First-principles data

Formula & Symmetry & Case & Method & Remark & Result & measured \\
\hline
ScAg2InO4 & P-3m1 & (10-10) surface, 11.2 Å film & r2SCAN & - & calculated band gap Eg 1.14 eV & - \\
Cu3Sn & P63/mmc & Ir substituting for Cu, 1 in 18 & r2SCAN+SOC & doubtful & energy of substitution -0.01 eV & - \\
stannite CdCu2SiTe4 & - & cadmium-site scandium (Sc_Cd), 1 in 4 & r2SCAN & doubtful: the moment doesn't fit the electron count, so bands are partly filled on this k-mesh & net spin magnetization integrated over the cell 0.895 μ_B; maximum site-projected spin moment 0.440 μ_B & - \\
MnNi4Pd & F-43m & neutral interstitial nitrogen atom (N_i), 24-atom cell & optB88-vdW & doubtful & net spin magnetization integrated over the cell 18.66 μ_B & - \\
(100)-oriented Cu2InPd8 surface & C2/m & 13.2 Å film & HSE06 & - & calculated band gap Eg 0.00 eV & - \\
(100)-oriented tetragonal ClOY surface & P4/nmm & 3.9 Å film & PBEsol & - & valence band maximum below the vacuum level 7.28 eV & - \\
RuAl8 & I4/mmm & (101) surface, 14.2 Å film & HSE12s & - & calculated band gap Eg 0.00 eV & - \\
Sr3Pt7Zn2 & C2/m & neutral Zn interstitial, 48-atom cell & r2SCAN & - & N(E) within ~0.4 eV of EF 0.378 states/eV per atom & - \\
(010)-oriented Si surface & P21/m & 3.8 Å film, hydrogen-capped & PBEsol & - & E_vac − E_CBM 2.72 eV & - \\
Se3TaTeW & P3m1 & tantalum-site niobium (Nb_Ta) (next to 3 Se and 3 Te), 1 in 8 & r2SCAN+rVV10 & - & a-axis length 3.433 Å; unit-cell parameter c 26.62 Å; mean distance between the dopant and its 6 nearest neighbours 2.682 Å; per-atom volume change ΔV/V0 0.204 % & - \\
C2LiN2Na & Pmc21 & - & PET-OMat-S+D3(BJ) (machine-learned potential) & doubtful: it relaxed to a cell whose proportions differ from the given one's by over 8% & ω_max(Γ) of the simulation cell 2147 cm⁻¹; formation energy referenced to the Pnma phases of LiCN and NaCN 7.291 meV atom⁻¹ & - \\
ordered Ga0.75Al0.25P & P-1 & neutral aluminum monovacancy (V_Al), 32-atom cell & HSE06 & doubtful: a missing or small moment may come from starting with too little spin, or none & calculated widest gap in the density of states around EF 0.331 eV; calculated energy gap between occupied and unoccupied states 0.000 eV; net spin magnetization integrated over the cell 0.000 μ_B; maximum site-projected spin moment 0.000 μ_B & - \\
TiV5 & C2/m & (110) surface, 14.5 Å film & HSE06 & doubtful: it includes the strain energy of another functional's geometry & γ_surf 2.40 J/m^2 & - \\
(010)-oriented CsPdTe surface & C2/m & 9.1 Å film & PBEsol & - & E_vac − E_CBM 4.03 eV & - \\
(001)-oriented IrSnY surface & Pnma & 15.9 Å film & HSE06 & doubtful: it includes the strain energy of another functional's geometry & γ_surf 1.50 J/m^2 & - \\
(100)-oriented Ag3BaSn surface & I4mm & 5.0 Å film & mTASK & - & N(E) within ~0.2 eV of EF 0.450 states/eV per atom & - \\
(10-10)-oriented O6Ti2W surface & P-31m & 17.2 Å film & HSEsol & - & maximum site-projected spin moment 0.691 μ_B & - \\
(001)-oriented C5Ta4Ti surface & Immm & 7.8 Å film & PET-OMat-S (machine-learned potential) & - & γ_surf 2.95 J/m^2 & - \\
Hf2InPt2Sb & I-42d & - & LDA & doubtful: it includes the strain energy of another functional's geometry & ΔHf -0.89 eV per atom & - \\
Al3HfNi4 & R-3m & neutral antisite nickel on the hafnium sublattice (Ni_Hf), 32-atom cell, from the pure elements & optB88-vdW & doubtful: it includes the strain energy of another functional's geometry & defect formation enthalpy ΔHf 0.77 eV & - \\
ordered Hg0.5Zn0.5Se & Pmn21 & neutral interstitial fluorine atom (F_i), 32-atom cell & PBEsol & - & largest displacement of a host atom 0.308 Å & - \\
O8Pb3SrTi2 & Amm2 & - & r2SCAN & - & calculated band gap Eg 1.62 eV & - \\
Ni2B & Fm-3m & - & OFR2 & doubtful: it includes the strain energy of another functional's geometry & ΔHf -0.29 eV per atom & Ni2B (tetragonal, I4/mcm): formation enthalpy = -63.8 kJ/mol (298 K) \\
3R β-CCuNS & - & copper-site tin (Sn_Cu), 1 in 8 & r2SCAN+rVV10 & - & net spin magnetization integrated over the cell 1 μ_B & - \\
AgAuCs3I & C2/c & - & r2SCAN+D3(BJ) & - & calculated band gap Eg 1.93 eV & - \\
Bi2SSe2 & C2/m & - & PET-OMat-S+D3(BJ) (machine-learned potential) & - & bulk elastic modulus 36 GPa & - \\
AlCdInO4 & Imma & - & PBEsol & doubtful & harmonic average of the effective mass of holes over crystal directions 1.435 mₑ & - \\
Co5Ir3Ti8 & I4/mmm & - & HSE06 & - & N(E) within ~0.4 eV of EF 0.401 states/eV per atom; spin polarisation of the electronic states near the Fermi level 66.84 %; maximum site-projected spin moment 1.836 μ_B & - \\
SbY2 & Pnma & - & SOGGA & - & N(E) within ~0.4 eV of EF 1.179 states/eV per atom & - \\
AlMn & Pm-3m & manganese-site beryllium (Be_Mn), 25% Be & PBEsol & - & N(E) within ~0.4 eV of EF 0.838 states/eV per atom; spin polarisation of the electronic states near the Fermi level -53.76 %; net spin magnetization integrated over the cell 4.341 μ_B; maximum site-projected spin moment 1.489 μ_B & - \\
AgGa4Y2Zn3 & P-4m2 & zinc-site indium (In_Zn) (4-fold site), 1 in 12 & HSE06 & - & N(E) within ~0.4 eV of EF 0.283 states/eV per atom & - \\
(100)-oriented B4NbTi2 surface & Immm & 7.6 Å film & PBEsol & - & γ_surf 3.70 J/m^2 & - \\